Simulation summary

r2SCAN ΔSCF on r2SCAN+rVV10 geometries run on hydroxylated monoclinic HfO₂ (001) facet with 7.6 μ-OH groups per nm², S atom (bonded to 2 H, and to Hf of the surface; donating 2 H bonds to O) of intact adsorbed H2S, adsorbate coverage of 0.95 per nm² (remark: not checked against measurements) finished: ΔBE(S 2p3/2) vs. gas-phase H₂S (reference S bonded to 2 H) = -1.38 eV, S 2p3/2 CLS in the initial-state approximation, relative to S bonded to 2 H in an isolated H₂S molecule = 0.53 eV, final-state component ΔE_final of the S 2p3/2 shift from S bonded to 2 H in H₂S gas = -1.91 eV
r2SCAN ΔSCF on r2SCAN+rVV10 geometries run on (11̄02) face of alpha-phase Al₂O₃, hydroxylated to 4.1 terminally bound and 4.1 bridge-bonded OH per nm², S atom (in C2H5S; bonded to C, and to Al of the surface; accepting 2 H bonds from O) of reacted EtSH (split into C2H5S (on Al) and H (on O)), adsorbate coverage of 0.82 per nm² (remark: not checked against measurements; other products may be lower) finished: S 2p3/2 core-level shift (CLS) referenced to S bonded to H and C in gas-phase C2H5SH = -2.39 eV, initial-state part of the S 2p3/2 shift (relative to S bonded to H and C in gaseous EtSH) = -0.74 eV, final-state (screening) part of the S 2p3/2 shift (relative to S bonded to H and C in gaseous EtSH) = -1.65 eV
HSE06 ΔSCF on r2SCAN+rVV10 geometries run on hydroxylated wurtzite ZnO(0001), with 5.6 bridging OH per nm², S atom (bonded to 2 H, and to Zn of the surface) of intact adsorbed H2S, coverage 0.92 per nm² (remark: not checked against measurements; the slab has an unscreened polarization field; at best metastable, as a reacted form is lower; a bond of the surface opens) finished: ΔBE(S 2p3/2) vs. gas-phase H₂S (reference S bonded to 2 H) = -2.24 eV
PBEsol ΔSCF on r2SCAN+rVV10 geometries run on fluorinated bixbyite Y₂O₃(111) surface (3.1 bridging F/nm²), S atom (in C2H5S; bonded to C, and to 3 Y of the surface) of reacted EtSH (split into C2H5S (on Y) and H (on O)), adsorbate coverage of 0.52 per nm² (remark: not checked against measurements; other products may be lower) finished: S 2p3/2 core-level shift (CLS) referenced to S bonded to H and C in gas-phase C2H5SH = -2.95 eV
PBEsol ΔSCF on r2SCAN+rVV10 geometries run on pristine (101̄0) facet of β-phase Si₃N₄, S atom (bonded to 2 H, and to Si of the surface) of intact adsorbed H2S, adsorbate coverage of 0.76 per nm² (remark: not checked against measurements; less sure, as electrons probably drifted into a level that the hole pulls down) finished: ΔBE(S 2p3/2) vs. gas-phase H₂S (reference S bonded to 2 H) = 1.67 eV